{"compound": "Al6AsP5", "space_group": "Cm", "method": "optB88-vdW", "remark": "doubtful", "me* [mₑ]": 0.33}
{"compound": "Cu3Sn", "space_group": "P63/mmc", "system": "(0001) surface plane, film 4.2 angstroms in thickness", "method": "LDA", "γ_surf [J/m^2]": 1.26}
{"compound": "monoclinic HfO2", "space_group": "P21/c", "method": "r²SCAN", "calculated maximum gap around the Fermi energy [eV]": 4.593, "calculated HOMO-LUMO energy gap ΔEHL [eV]": 4.593, "lab value": "band gap = 5.8 eV (monoclinic)"}
{"compound": "InS", "space_group": "R3m", "system": "2D sheet, 1 monolayer", "method": "HSE06@PBE", "EA [eV]": 4.26}
{"compound": "HgTe", "space_group": "F-43m", "system": "(110) surface plane, film 4.7 angstroms in thickness", "method": "SCAN", "EA [eV]": 3.91, "lab value": "HgTe (F-43m): electron affinity = 5.5 eV"}
{"compound": "KAgIn2Se2", "space_group": "P-3m1", "method": "PBE", "calculated Eg [eV]": 0.00}
{"compound": "HfTiS2Se2", "space_group": "Pm", "system": "substitutional nitrogen on the sulfur site (NS) (next to 2 Hf and 1 Ti), 1 of 8 replaced", "method": "rev-vdW-DF2", "remark": "doubtful: it includes the strain energy of another functional's geometry", "substitutional energy [eV]": 0.89}
{"compound": "GaNbS2Se2", "space_group": "Pm", "system": "neutral sulfur-site vacancy (VS) (2-fold site), supercell of 24 atoms", "method": "r²SCAN", "calculated HOMO-LUMO energy gap ΔEHL [eV]": 0.194}
{"compound": "HfSnS4", "space_group": "Pc", "method": "PBEsol", "lattice constant a [Å]": 5.963, "b lattice parameter [Å]": 6.302, "c lattice constant [Å]": 6.364, "theoretical density [g/cm3]": 5.917, "mean nearest-neighbour (NN) spacing [Å]": 2.537, "lattice parameter β (conventional cell) [°]": 93.04}
{"compound": "β-brass (CuZn)", "system": "(110) surface plane, film 8.4 angstroms in thickness", "method": "r2SCAN+D3(BJ)", "calculated Eg [eV]": 0.00, "lab value": "bulk CuZn (Pm-3m): band gap = 0 eV (metallic, no gap)"}
{"compound": "HgMg3S2Se2", "space_group": "P3m1", "method": "MACE-MPA-0 (machine-learned potential)", "atomic volume [Å3/atom]": 26.2}
{"compound": "HfTe2", "space_group": "Fd-3m", "method": "r²SCAN", "calculated Eg [eV]": 0.00}
{"compound": "MoReSe4", "space_group": "Pmma", "system": "2D sheet, 2-layer slab", "method": "LDA", "density of states within about 0.2 eV of the Fermi energy [states/eV per atom]": 0.409}
{"compound": "ZrSn3Si4S2O14", "space_group": "Pm", "method": "r²SCAN", "mean Zr–neighbor distance (7 nearest neighbors) [Å]": 2.216, "mean Sn–neighbor distance (7 nearest neighbors) [Å]": 2.241}
{"compound": "m-ZrO2", "system": "(001) surface plane, film 5.2 angstroms in thickness", "method": "MACE-MPA-0+D3(BJ) (machine-learned potential)", "γ_surf [J/m^2]": 1.27, "lab value": "ZrO2 (monoclinic, P21/c): mean surface energy = 3.4 J/m² (surface enthalpy, anhydrous surface, averaged over facets, calorimetry on nanoparticles)"}
{"compound": "orthorhombic Bi2Se3", "space_group": "Pnma", "system": "(001) surface, 22.9 Å film", "method": "PBE+D4", "ionization potential [eV]": 5.39}
{"compound": "pyrite-type OsS2", "space_group": "Pa-3", "system": "neutral osmium-on-sulfur antisite defect (OsS), S-rich environment, 24 atoms per supercell", "method": "MACE-MPA-0 (machine-learned potential)", "E_f [eV]": 4.84}
{"compound": "AuCuSn2", "space_group": "Pnnm", "method": "SevenNet-l3i5 (machine-learned potential)", "atomic volume [Å3/atom]": 21.6}
{"compound": "LiFeP", "space_group": "P4/nmm", "system": "neutral phosphorus-site vacancy (VP), supercell of 24 atoms", "method": "PBEsol", "average outward breathing displacement of the defect's nearest neighbours [Å]": -0.126, "maximum displacement of a host atom from its unrelaxed position [Å]": 0.126}
{"compound": "Co4Pt2Ni", "space_group": "C2/m", "system": "(100) surface plane, film 4.2 angstroms in thickness", "method": "PBEsol", "γ_surf [J/m^2]": 2.43}
{"compound": "SnO", "system": "substitutional indium on the tin site (InSn) in a sheet, In doping level: 25%", "method": "PW91", "remark": "doubtful", "density of states within about 0.4 eV of the Fermi energy [states/eV per atom]": 0.355}
{"compound": "Mg2SSe", "space_group": "R3m", "system": "(11-20) surface plane, film 8.3 angstroms in thickness", "method": "PBE", "γ_surf [J/m^2]": 0.48}
{"compound": "AlGaAs2", "space_group": "P4/mmm", "system": "(110) surface, 13.4 Å film", "method": "PBE", "mean nearest-neighbour (NN) spacing [Å]": 2.618, "film thickness (nucleus to nucleus) [Å]": 11.03, "shortest interatomic distance d_min [Å]": 2.562}
{"compound": "Hf3Si3N8", "space_group": "R3", "system": "substitutional carbon on the nitrogen site (CN) (next to 3 Si), 1 of 16 replaced", "method": "PBE", "net μ_spin per cell [Bohr magnetons]": 0.999, "largest local spin magnetic moment μ_spin [Bohr magnetons]": 0.364}